Crystal, Symmetry, System, Theory, Remark, Result
Al₆AuCuY₂, No. 99, -, PBEsol+SOC, -, electron phonon coupling lambda 0.25; three lowest branches share of lambda 26 %; superconducting temperature 0.00 K; superconducting temperature anisotropic 0.00 K; Sommerfeld coefficient with phonon enhancement 7.6 mJ/(K² mol of formula units); states of both spins at Fermi level 0.26 per eV per atom
Nb₂C, No. 164, p-type carriers, r2SCAN+SOC, "The undoped crystal's own electrons and holes change the coefficient by 10 μV/K or more up to 10²¹ per cm³ at 300 K, up to 10²¹ at 600 K and up to 10²¹ at 900 K, and the second set's often at heavier doping and lower temperature too. Those values, of which some even have their sign reversed, hang on the overlap, and on giving electrons and holes the same relaxation time. r2SCAN can close a real gap. HSE06 gives these bands no gap", Seebeck coefficient at 900 K (doping 1e+18 per cm³) -42 μV/K; Seebeck coefficient at 900 K (doping 1e+19 per cm³) -41 μV/K; Seebeck coefficient at 900 K (doping 1e+20 per cm³) -41 μV/K; Seebeck coefficient at 900 K (doping 1e+21 per cm³) -30 μV/K
Cr₂AlGaO₆, No. 146, T/K = 600, r2SCAN+U, -, median free path (heat carriers) 34 nm; median speed (heat carriers) 4.7 km/s; median lifetime (heat carriers) 6.2 ps
YSbS₃, No. 11, p-type carriers, r2SCAN+SOC, "The undoped crystal's own electrons and holes change the coefficient by 10 μV/K or more up to 10¹⁸ per cm³ at 900 K, and the second set's often at heavier doping and lower temperature too. Those values hang on the gap, and on giving electrons and holes the same relaxation time. r2SCAN usually makes a gap too narrow. HSE06 gives these bands a gap of 1.36 eV", Seebeck coefficient at 300 K (doping 1e+18 per cm³) 477 μV/K; Seebeck coefficient at 300 K (doping 1e+19 per cm³) 284 μV/K; Seebeck coefficient at 300 K (doping 1e+20 per cm³) 132 μV/K; Seebeck coefficient at 300 K (doping 1e+21 per cm³) 41 μV/K
BeGeP₂, No. 122, T/K = 600, r²SCAN, -, frequency below which heat is carried (50%) 78 cm-1; frequency below which heat is carried (90%) 143 cm-1
Ag₃PSe₄, No. 121, -, r2SCAN+SOC, "The undoped crystal's own electrons and holes change the coefficient by 10 μV/K or more up to 10¹⁸ per cm³ at 600 K and up to 10¹⁹ at 900 K, and the second set's often at heavier doping and lower temperature too. Those values, of which some even have their sign reversed, hang on the gap, and on giving electrons and holes the same relaxation time. r2SCAN usually makes a gap too narrow. HSE06 gives these bands a gap of 1.29 eV", "undoped conductivity over relaxation time (a, 600 K) 0.017 ×10¹⁸ per Ω m s; undoped conductivity over relaxation time (a, 900 K) 0.23 ×10¹⁸ per Ω m s; undoped conductivity over relaxation time (c, 600 K) 0.013 ×10¹⁸ per Ω m s; undoped conductivity over relaxation time (c, 900 K) 0.19 ×10¹⁸ per Ω m s"
Sr₆Te₃Se₂S, No. 12, -, r2SCAN+rVV10, -, rms displacement along one axis at 0 K (Sr) 0.044 Å; rms displacement along one axis at 0 K (Te) 0.040 Å; rms displacement along one axis at 0 K (Se) 0.045 Å; rms displacement along one axis at 0 K (S) 0.057 Å
Zn₂HgTe₃, No. 9, T/K = 300, r2SCAN+rVV10, -, cubic forces at classical thermal displacements percent of harmonic 23; four phonon percent of heat carrying phonons scattering 23; tunnelling percent of conductivity 6